SrCoNiP<sub>2</sub> (strontium cobalt nickel phosphide) in C2, monoclinic by SCAN+rVV10 (remark: doubtful: it includes the strain energy of another functional's geometry) => configurational energy (I-4m2 ordering taken as zero) -0.606 meV/atom
ScSeCl<sub>7</sub> in P1, triclinic by PET-MAD-S 1.6+D3(BJ) (machine-learned potential) => Voigt–Reuss–Hill shear modulus 6.05 GPa, Young's modulus (Voigt–Reuss–Hill average) 15.30 GPa, Poisson's ratio (Voigt–Reuss–Hill average) 0.265
Y-Co-Sn compound Y<sub>3</sub>Co<sub>2</sub>Sn<sub>3</sub> in C2/m, monoclinic by OFR2 => calculated band gap 0.00 eV
Li<sub>4</sub>CdN<sub>2</sub> (lithium cadmium nitride) in C2/m, monoclinic, +2.4% biaxial strain parallel to (0001), zero out-of-plane strain by LDA => directionally averaged hole effective mass (harmonic mean) 1.166 m0, E<sub>strain</sub> 5.824 meV/atom, direction-averaged in-plane stress σ<sub>ip</sub> (positive for tension) 3.480 GPa
C<sub>14</sub>H<sub>12</sub>N<sub>2</sub>O<sub>4</sub> in P-1, triclinic, under 6 GPa by r2SCAN+D3(BJ) (remark: without LO-TO splitting) => top zone-centre optical mode 3293 1/cm
Rh-Sn-Pb compound Rh<sub>6</sub>SnPb in C2/m, monoclinic, chemically ordered, Cmmm by HSE06 => calculated band gap 0.00 eV
Pb<sub>4</sub>Sn<sub>2</sub>S<sub>3</sub>Se<sub>3</sub> in Cm, monoclinic, -0.5% isotropic strain within the (100) plane by optB88-vdW => E<sub>strain</sub> 0.251 meV/atom, direction-averaged in-plane stress σ<sub>ip</sub> (positive for tension) -0.255 GPa
Pb<sub>2</sub>SnZnTe<sub>4</sub> (lead tin zinc telluride) in Pm, monoclinic by HSE06 => average Te-site bond length (first coordination sphere) 2.914 angstrom